InGa5B2Sb8 [R3m, rhombohedral], -3% [11-20] uniaxial strain, lateral dimensions fixed
functional: HISS
energy relative to the unstrained cell: 8.803 meV/atom
uniaxial stress, positive in tension: -3.821 GPa

InGaSTe [P-3m1, trigonal], -1.5% biaxial strain in (0001), no Poisson relaxation
functional: DFT (LDA)
energy relative to the unstrained cell: 3.749 meV/atom
mean in-plane stress, positive in tension: -1.553 GPa

Cs2NaRhF6 [Fm-3m, cubic], biaxial ε_∥ = +3%, (001) plane
functional: CHGNet 0.3.0 (machine-learned potential)
energy relative to the unstrained cell: 3.878 meV/atom
mean in-plane stress, positive in tension: 1.112 GPa

boron nitride [P-6m2, hexagonal], +1% uniaxial strain parallel to [0001]
functional: DFT (LDA)
energy relative to the unstrained cell: -0.009 meV/atom
uniaxial stress, positive in tension: 0.287 GPa

Zn2STe [P-4m2, tetragonal], +1.6% [001] uniaxial strain, lateral dimensions fixed
functional: DFT (LDA)
energy relative to the unstrained cell: 1.562 meV/atom
uniaxial stress, positive in tension: 1.417 GPa

Y2ScInN4 [P4mm, tetragonal], biaxial ε_∥ = +1%, (001) plane
functional: PET-MAD-S 1.6 (machine-learned potential)
energy relative to the unstrained cell: 2.645 meV/atom
mean in-plane stress, positive in tension: 3.080 GPa

MgCd3SSe3 [R3m], +1% biaxial strain in the (0001) plane
functional: DFT-r2SCAN
energy relative to the unstrained cell: 1.525 meV/atom
mean in-plane stress, positive in tension: 0.886 GPa

V2MoO8 [Cmm2, orthorhombic], +2% [100] uniaxial strain, lateral dimensions fixed
functional: DFT-r2SCAN
energy relative to the unstrained cell: 4.583 meV/atom
uniaxial stress, positive in tension: 5.564 GPa

molybdenum phosphide [P-6m2, hexagonal], biaxial ε_∥ = +1%, (11-20) plane
functional: PET-OMat-S (machine-learned potential)
energy relative to the unstrained cell: 4.546 meV/atom
mean in-plane stress, positive in tension: 4.841 GPa

YAgSSe [Cmm2, orthorhombic], +2.25% [010] uniaxial strain, lateral dimensions fixed
functional: DFT-PBEsol
energy relative to the unstrained cell: 4.009 meV/atom
uniaxial stress, positive in tension: 2.507 GPa

Y3ScO6 [R-3], -1% uniaxial strain along [11-20]
functional: DFT-PBEsol
energy relative to the unstrained cell: 0.818 meV/atom
uniaxial stress, positive in tension: -1.886 GPa

BeNaAgSiSe4 [I-4, tetragonal], -1.6% uniaxial strain parallel to [110]
functional: DFT-r2SCAN
energy relative to the unstrained cell: 0.485 meV/atom
uniaxial stress, positive in tension: -0.433 GPa

kesterite CZTSe [I-4, tetragonal], -3% [001] uniaxial strain, lateral dimensions fixed
functional: DFT-r2SCAN
energy relative to the unstrained cell: 5.709 meV/atom
uniaxial stress, positive in tension: -2.692 GPa

Sn5Ge4Si [Imm2], +1.5% shear strain between [001] and [100]
functional: PET-MAD-S 1.6 (machine-learned potential)
energy relative to the unstrained cell: 0.558 meV/atom
shear stress: 0.458 GPa

Zr2TaNbO8F2 [P2], +2.25% biaxial strain in the (001) plane
functional: r2SCAN+D3(BJ)-ATM
energy relative to the unstrained cell: 12.96 meV/atom
mean in-plane stress, positive in tension: 6.675 GPa

Sr2MgSb2 [Cmc21, orthorhombic], -0.8% uniaxial strain parallel to [001]
functional: r2SCAN+SOC
energy relative to the unstrained cell: 0.190 meV/atom
uniaxial stress, positive in tension: -0.220 GPa